1. MoCr2 intermetallic (space group P6_3/mmc), (10-10) surface plane, thickness t = 4.1 Å: TM work function Φ 4.47 eV
2. IrAu8 intermetallic (space group I4/mmm), (110) surface plane, thickness t = 12.2 Å: DFT-LDA work function Φ 5.12 eV
3. scandium iron carbide (Sc3FeC4) (space group Immm), (010) surface plane, thickness t = 8.6 Å: HSE work function Φ 3.94 eV
4. Y2ZnAl intermetallic (space group P4/mmm), (110) surface plane, thickness t = 7.5 Å: HSE12+SOC work function Φ 3.71 eV
5. Ru3Co2 intermetallic (space group P-3m1), (10-10) surface plane, thickness t = 6.8 Å: GGA-PBEsol work function Φ 4.91 eV
6. scandium zinc nitride (Sc3ZnN) (space group Cmcm), (110) surface plane, thickness t = 6.3 Å: GGA-PBEsol work function Φ 2.73 eV
7. CoPt intermetallic (space group P4/nmm), (100) surface plane, thickness t = 10.7 Å: HSE work function Φ 4.73 eV
8. Ti3Rh2Pt2 intermetallic (space group C2/m), (001) surface plane, thickness t = 6.3 Å: HSE work function Φ 4.45 eV
9. full-Heusler HfNi2Sn(110) slab (space group Fm-3m), thickness t = 6.6 Å: HSE work function Φ 4.19 eV
10. MoNi5 intermetallic (space group Cmmm), (100) surface plane, thickness t = 5.3 Å: HSE work function Φ 4.68 eV
11. Mg4PdZn2, (0001) film, about 7 Å thick (on the ordered crystal's own axes), with In for the outermost Mg: BEEF-vdW (remark: doubtful) work function Φ 4.45 eV
12. lanthanum palladium silver germanide (La2PdAgGe2) (space group P-6m2), (11-20) surface plane, thickness t = 6.6 Å: HSE work function Φ 3.78 eV
13. Mg4CuO5 (space group I4/mmm), (110) surface, 8.4 Å film: DFT-LDA (remark: doubtful) work function Φ 3.87 eV
14. Au2Sb (space group P63/mmc), (0001) surface, 12.8 Å film: r²SCAN+SOC work function Φ 4.71 eV
15. ytterbium manganese germanide (YbMn2Ge2) (space group I4/mmm), (100) surface plane, thickness t = 5.8 Å: PBEsol+SOC work function Φ 3.87 eV
16. Hf5PtZn4 intermetallic (space group P4/mmm), (101) surface plane, thickness t = 12.9 Å: GGA-PBEsol work function Φ 4.14 eV